| crystal | system | theory | remark | result |
|---|---|---|---|---|
| bilayer of a-SiO₂ on top of a-InGaZnO₄ | O atom (bonded to 1 Ga at 1.85 Å, 1 Zn at 1.92 Å and 1 In at 2.12 Å; 2.8 Å from the defect's centre; 4.1 Å into the amorphous InGaZnO4 from the interface) at an O vacancy (charge +2; 2.2 Å into the amorphous InGaZnO4 from the interface) in a stack | HSE06 ΔSCF | atoms' shifts narrowly missed their lab check; one small model of the interface; includes a wider rearrangement of the stack; an unsure alignment; the defect has rebonded away from its first site | core-level O 1s binding-energy shift (relative to the mean line inside the amorphous InGaZnO4 without the defect) 0.18 eV |
| clean Rh(111) surface | O atom (in CH2O; bonded to C, and to 2 Rh of the surface) of the adsorbed product of the step OMe* → H2C=O* + H* (earlier: OMe is adsorbed alone), adsorbate coverage of 1.01 per nm² | RPBE ΔSCF on r²SCAN+rVV10 geometries | not checked against measurements; the product may have lower forms | core-level O 1s binding-energy shift (relative to O bonded to H and C in gaseous MeOH, after adding the adsorbate-free surface's work function) -3.56 eV |
| bilayer of a-Al₂O₃ on top of a-InGaZn₄O₇ | added O atom (bonded to 3 In at 2.06 to 2.13 Å; 2.2 Å into the amorphous InGaZn4O7 from the interface) at interstitial O (charge -2; 2.2 Å into the amorphous InGaZn4O7 from the interface) in a stack | PBEsol ΔSCF on HSE06 geometries | atoms' shifts narrowly missed their lab check; one small model of the interface; includes a wider rearrangement of the stack | core-level O 1s binding-energy shift (relative to the mean line inside the amorphous InGaZn4O7 without the defect) -1.04 eV; initial-state part of the O 1s shift (relative to the mean line inside the amorphous InGaZn4O7 without the defect) -1.09 eV; final-state (screening) part of the O 1s shift (relative to the mean line inside the amorphous InGaZn4O7 without the defect) 0.05 eV |
| amorphous Ga-Zn oxide (Ga:Zn = 1:5) | O atom (neighbours Ga at 1.91 Å (which has 3 O), Zn at 2.00 Å (4 O), Zn at 2.00 Å (4 O), Zn at 2.17 Å (4 O); 2.48 Å from the defect) at an O vacancy (charge 0; the missing O was bonded to 1 Ga and 3 Zn; nearest metals Ga at 1.4 Å, Zn at 1.7 Å, Zn at 2.0 Å, Zn at 2.3 Å and Zn at 3.4 Å) | LAK ΔSCF on r²SCAN geometries | not checked against measurements; a learned potential made the glass | core-level O 1s binding-energy shift (relative to its element's mean in the defect-free film) 0.22 eV |